First-principles data

Compound & Symmetry & System & Theory & Remark & Result \\
\hline
CoNi₃Ge₂ & P4mm & +1.6% isotropic strain within the (001) plane & r2SCAN meta-GGA & - & lattice parameter a 3.506 Å; lattice constant c 5.926 Å; mass density 8.669 g cm⁻³; mean nearest-neighbor separation 2.309 Å; minimum first-shell distance around Co 2.276 Å; maximum first-shell Co–neighbour separation r_max 2.708 Å \\
Y4Ru4Ga & C2/m & on the lattice of Y4Co4Ga & DFT (PBEsol) & - & near-Fermi-level density of states (DOS, window half-width ≈ 0.2 eV) 0.956 states/eV per atom; arithmetic mean of the Voigt and Reuss shear moduli 41.52 GPa; modulus of elasticity (Hill average) 113.7 GPa; ν_VRH 0.369; polycrystalline longitudinal elastic wave velocity vl 4.886 km s⁻¹; S-wave velocity of the polycrystalline material 2.228 km s⁻¹ \\
UGeSe & I4/mmm & +1.5% uniaxial deformation along [001] & HISS & - & magnetization M 0.8 μB per atom \\
MnCu5Al & P4/mmm & - & DFT (PBEsol) & not the ground state & heat of formation 0.2 eV/atom \\
ZrSnPt₂Se₈ & P1 & +2% isotropic strain within the (001) plane & r2SCANh & - & calculated E_gap 1.2 eV \\
Sc2RuAlO6 & R-3 & - & WC & doubtful: it includes the strain energy of another functional's geometry & heat of formation -2.8 eV/atom \\
Ti₆NiPt & Pm3̄ & - & r2SCAN meta-GGA & - & heat of formation -0.4 eV/atom \\
CsZnCdBO3Cl2 & R3 & at 0.5 GPa & DD-r2SCANH & - & calculated E_gap 7.1 eV \\